Calculated properties

In5AgSc6 [Cmmm]
functional: DFT-r2SCAN
avg. Bader vol. (Sc): 13.5 Å^3
avg. Bader vol. (Ag): 27.8 Å^3
avg. Bader vol. (In): 30.8 Å^3

BaBeP2O7 [P-1]
functional: DFT-r2SCAN
avg. Bader vol. (Ba): 23.6 Å^3
avg. Bader vol. (Be): 1.4 Å^3
avg. Bader vol. (P): 2.7 Å^3
avg. Bader vol. (O): 15.2 Å^3

InAg2CaF8 [P2/m]
functional: DFT-r2SCAN
avg. Bader vol. (Ag): 16.2 Å^3
avg. Bader vol. (Ca): 11.6 Å^3
avg. Bader vol. (In): 11.1 Å^3
avg. Bader vol. (F): 13.1 Å^3

NaMg2NpO6 [R3]
functional: DFT-r2SCAN
avg. Bader vol. (Na): 7.8 Å^3
avg. Bader vol. (Mg): 4.8 Å^3
avg. Bader vol. (Np): 13.4 Å^3
avg. Bader vol. (O): 15.1 Å^3

Sn2NbTi3N2 [P3m1]
functional: DFT-r2SCAN
avg. Bader vol. (Ti): 10.0 Å^3
avg. Bader vol. (Nb): 14.4 Å^3
avg. Bader vol. (Sn): 25.2 Å^3
avg. Bader vol. (N): 11.6 Å^3

In2PdRh3La2 [P3m1]
functional: DFT-r2SCAN
avg. Bader vol. (La): 21.4 Å^3
avg. Bader vol. (Rh): 21.7 Å^3
avg. Bader vol. (Pd): 21.5 Å^3
avg. Bader vol. (In): 20.4 Å^3

IrCa2B10 [Pbam]
functional: DFT-r2SCAN
avg. Bader vol. (Ca): 12.4 Å^3
avg. Bader vol. (Ir): 19.1 Å^3
avg. Bader vol. (B): 9.3 Å^3

Hf6ZrTi [Amm2]
functional: DFT-r2SCAN
avg. Bader vol. (Hf): 23.3 Å^3
avg. Bader vol. (Zr): 19.9 Å^3
avg. Bader vol. (Ti): 15.8 Å^3

Sc2La [C2/m]
functional: DFT-r2SCAN
avg. Bader vol. (La): 34.5 Å^3
avg. Bader vol. (Sc): 25.5 Å^3

Ga5Ru3Sc2 [C2/c]
functional: DFT-r2SCAN
avg. Bader vol. (Sc): 11.3 Å^3
avg. Bader vol. (Ru): 19.9 Å^3
avg. Bader vol. (Ga): 15.5 Å^3

PtFeO4 [Cmmm]
functional: r2SCAN+U
avg. Bader vol. (Fe): 7.5 Å^3
avg. Bader vol. (Pt): 11.8 Å^3
avg. Bader vol. (O): 11.3 Å^3

Pt3PdSr2As4 [P-4m2]
functional: DFT-r2SCAN
avg. Bader vol. (Sr): 17.8 Å^3
avg. Bader vol. (Pd): 19.5 Å^3
avg. Bader vol. (Pt): 22.9 Å^3
avg. Bader vol. (As): 19.0 Å^3

SnCrNaS4 [Pm]
functional: DFT-r2SCAN
avg. Bader vol. (Na): 10.2 Å^3
avg. Bader vol. (Cr): 9.8 Å^3
avg. Bader vol. (Sn): 14.2 Å^3
avg. Bader vol. (S): 29.1 Å^3

ClO2NbF6 [Pmmn]
functional: r2SCAN+rVV10
avg. Bader vol. (Nb): 8.5 Å^3
avg. Bader vol. (Cl): 9.9 Å^3
avg. Bader vol. (O): 15.8 Å^3
avg. Bader vol. (F): 15.4 Å^3

CuMn3La2Ge4 [P-4m2]
functional: DFT-r2SCAN
avg. Bader vol. (La): 22.2 Å^3
avg. Bader vol. (Mn): 14.5 Å^3
avg. Bader vol. (Cu): 15.2 Å^3
avg. Bader vol. (Ge): 22.6 Å^3

RuCs3F7 [P4/mbm]
functional: DFT-r2SCAN
avg. Bader vol. (Cs): 34.8 Å^3
avg. Bader vol. (Ru): 10.3 Å^3
avg. Bader vol. (F): 15.8 Å^3

UMg2Na2S6 [C2/m]
functional: DFT-r2SCAN
avg. Bader vol. (Na): 9.4 Å^3
avg. Bader vol. (Mg): 5.7 Å^3
avg. Bader vol. (U): 17.1 Å^3
avg. Bader vol. (S): 32.5 Å^3

InPt4Rh4 [I4/mmm]
functional: DFT-r2SCAN
avg. Bader vol. (Rh): 14.3 Å^3
avg. Bader vol. (Pt): 16.3 Å^3
avg. Bader vol. (In): 12.6 Å^3

AlIr5Mg2P2 [P4/mbm]
functional: DFT-r2SCAN
avg. Bader vol. (Mg): 5.3 Å^3
avg. Bader vol. (Ir): 21.0 Å^3
avg. Bader vol. (Al): 5.6 Å^3
avg. Bader vol. (P): 12.0 Å^3

RhTiZr [P4/nmm]
functional: DFT-r2SCAN
avg. Bader vol. (Zr): 16.6 Å^3
avg. Bader vol. (Ti): 12.3 Å^3
avg. Bader vol. (Rh): 22.1 Å^3

CuIr3Mg4 [I4/mmm]
functional: DFT-r2SCAN
avg. Bader vol. (Mg): 5.0 Å^3
avg. Bader vol. (Ir): 26.7 Å^3
avg. Bader vol. (Cu): 18.1 Å^3

PbHF5 [C2/c]
functional: r2SCAN+rVV10
avg. Bader vol. (Pb): 13.2 Å^3
avg. Bader vol. (H): 0.8 Å^3
avg. Bader vol. (F): 14.5 Å^3

Ga3NiCaGe [I4mm]
functional: DFT-r2SCAN
avg. Bader vol. (Ca): 12.9 Å^3
avg. Bader vol. (Ni): 15.6 Å^3
avg. Bader vol. (Ga): 17.6 Å^3
avg. Bader vol. (Ge): 23.6 Å^3

C4H3ClO4 [P21/c]
functional: r2SCAN+rVV10
avg. Bader vol. (C): 7.5 Å^3
avg. Bader vol. (H): 2.7 Å^3
avg. Bader vol. (O): 17.1 Å^3
avg. Bader vol. (Cl): 29.6 Å^3

Pu3LiCs4O12 [I4/m]
functional: r2SCAN+U
avg. Bader vol. (Cs): 29.2 Å^3
avg. Bader vol. (Li): 4.8 Å^3
avg. Bader vol. (Pu): 13.8 Å^3
avg. Bader vol. (O): 14.9 Å^3

Ni3Mg2Si [R-3m]
functional: DFT-r2SCAN
avg. Bader vol. (Mg): 5.5 Å^3
avg. Bader vol. (Ni): 16.8 Å^3
avg. Bader vol. (Si): 16.2 Å^3

RbSb2Br7 [P-1]
functional: r2SCAN+rVV10
avg. Bader vol. (Rb): 30.2 Å^3
avg. Bader vol. (Sb): 22.4 Å^3
avg. Bader vol. (Br): 38.1 Å^3

Al9Sc2Y [P4/mmm]
functional: DFT-r2SCAN
avg. Bader vol. (Y): 15.4 Å^3
avg. Bader vol. (Sc): 11.6 Å^3
avg. Bader vol. (Al): 19.4 Å^3

Sc3Rh2Sn [P4/mmm]
functional: DFT-r2SCAN
avg. Bader vol. (Sc): 11.1 Å^3
avg. Bader vol. (Rh): 24.1 Å^3
avg. Bader vol. (Sn): 30.6 Å^3

Pd7Cu3 [C2/m]
functional: DFT-r2SCAN
avg. Bader vol. (Pd): 15.2 Å^3
avg. Bader vol. (Cu): 11.2 Å^3

TaTiCa2O6 [C2/m]
functional: r2SCAN+U
avg. Bader vol. (Ca): 11.9 Å^3
avg. Bader vol. (Ti): 7.9 Å^3
avg. Bader vol. (Ta): 8.8 Å^3
avg. Bader vol. (O): 13.2 Å^3

Cu2Ba3K2Sb2S10 [C2/m]
functional: r2SCAN+rVV10
avg. Bader vol. (K): 21.6 Å^3
avg. Bader vol. (Ba): 25.5 Å^3
avg. Bader vol. (Cu): 13.0 Å^3
avg. Bader vol. (Sb): 24.5 Å^3
avg. Bader vol. (S): 28.1 Å^3